Calculated properties

LaCoO₃ (lanthanum cobaltite) [#11] / r²SCAN / calculated density 6.39 g cm⁻³ / energy relative to competing phases 39 meV per atom / energy of cohesion 5.96 eV atom⁻¹; vs measured: LaCoO3 (R-3c): density = 7280 kg/m³ (298 K, from lattice constants)
Ba₁₃Au₁₄Bi₁₄ [#147], neutral missing barium atom (VBa) / r²SCAN / net magnetic moment of the vacancy supercell relative to the pristine supercell 0.00 μB
Hf₃Zn₃N [#227] / r2SCAN+rVV10 / shear modulus 98 GPa / Young's modulus E 243 GPa
CsZr₃CoAs₂S₂ [#166] / r²SCAN / magnetization M 0.00 μB/atom
NiF₃ (nickel trifluoride) [#148] / r2SCAN+U / magnetization M 0.25 μB/atom
CsZr14S12 [Cmmm], interstitial He / r²SCAN / binding energy Eb of one inserted He atom -0.03 eV / effective volume of one added helium atom 0.9 Å^3 / Δμ_tot of the cell upon incorporation of a single He atom 0.00 μB
KRhSb [P4/nmm] / r2SCAN+rVV10 / average volume per atom 26.5 Å3/atom
Ga2Al4O9 [C2/m], interstitial K / the study of a defect (r2SCAN, against HSE06's band edges) / defect formation energy at mid-gap under the most favorable growth conditions 7.25 eV
Bi2Cd3OF10 [R-3m] / DD-r2SCANH with spin-orbit coupling / Eg^dir − Eg (DD-r2SCANH) 0.00 eV
B₉C₃N₈ [#12] / r²SCAN / average volume per atom 9.5 Å3/atom
CsNaS [#194] / rev-vdW-DF2 / formation energy -1.11 eV atom⁻¹
CsBe₄P₃ [#123] / QSGW with the vertex / fundamental gap from vertex-corrected quasiparticle self-consistent GW 1.87 eV / minimum direct band gap from QSGW with vertex corrections 1.99 eV
NaLa₇Ru₃Rh₄Si₅ [#44] / r²SCAN / ⟨γ⟩_Wulff 0.58 J/m2 / Wulff area fraction of the main facet family 65 % / particle flatness (Wulff model) 3.76 / equilibrium crystal shape (ECS) elongation 1.01 / Wadell sphericity of the Wulff polyhedron 0.69 / nanoparticle formation energy (size 5 nm) -0.659 eV atom⁻¹
Cs₂TlBiO₃(100) slab [#198] / r²SCAN / surface formation energy 0.31 J/m2
Zr₂N₂Po [#137], elements: metals / r²SCAN / energy cost of the most favourable interchange of two atoms of different species 9.03 eV
ZnMo2O4 [C2/c] / r2SCAN+U / energy relative to competing phases 105 meV per atom
Ba₂PbB₆O₁₂ [#148] / HSE / calculated energy band gap 5.36 eV
Zr₆Ge₂Si [#189] / r²SCAN / shear modulus 75 GPa / Young's modulus E 188 GPa
Zr₁₁C₈ [#12] / r²SCAN / bulk modulus 137 GPa
PdSe (palladium(II) selenide) [#131], (101) facet, slab: large / RPBE / DFT (RPBE) adsorption energy for H* 0.01 eV / E_ads of CO (RPBE) -0.97 eV / H adsorption energy minus CO adsorption energy (RPBE) 0.98 eV
K₃Ba₂La₃Pt₄Zn₄C₁₂ [#156] / r2SCAN+rVV10 / average volume per atom 20.5 Å3/atom
Nd₂₃Al₆Zr₅N₂₄ [#164], neutral missing aluminum atom (VAl) / r²SCAN (remark: 4f moments left out) / net magnetic moment of the vacancy supercell relative to the pristine supercell 0.00 μB
Sr2BiSbO6 [P21/c] / G0W0 from r2SCAN / calculated Eg (G0W0) 3.68 eV
tetradymite-type Sb₂Te₂Se / optB86b-vdW / magnetization M 0.00 μB/atom